First-principles data

At the LAK on r2SCAN geometries level, an In atom (neighbours O at 2.07, 2.08, 2.10, 2.20 and 2.26 Å; nearest metal Zn at 2.91 Å; 4.96 Å from the defect) at an O vacancy holding one H (charge 0; as H on metal; the missing O was bonded to 1 In and 3 Zn; nearest metals Zn at 1.9 Å, Zn at 2.1 Å, Zn at 2.3 Å, In at 2.5 Å and Ga at 3.7 Å) in amorphous InGaZnO₄ quenched at 270 K/ps (remark: not checked against measurements; a learned potential made the glass; the structure isn't a minimum in HSE06; the isotropic part lacks core polarization; this form is never the stable one in HSE06) shows an isotropic ¹¹⁵In hyperfine coupling of 88.0 MHz, a principal ¹¹⁵In hyperfine value (smallest in size) of 81.0 MHz, a principal ¹¹⁵In hyperfine value (middle in size) of 82.0 MHz and a principal ¹¹⁵In hyperfine value (largest in size) of 102 MHz. At the r2SCAN+rVV10 level, the band of the N-H stretch of weakly hydrogen-bonded NH2 bonded to Hf and Si (the higher in wavenumber of 2 such; one mode per cell) at the reacting site after the step N-H* + Hf(NEtMe)4 → N-Hf(NEtMe)3* + HNEtMe on α-cristobalite SiO2(101) with 4.9 NH2 per nm² (1.6 nm² cell) (remark: not checked against measurements; one of several forms of this termination; the product may have lower forms) shows an infrared intensity (per cell, field normal to the surface) of 22 km/mol.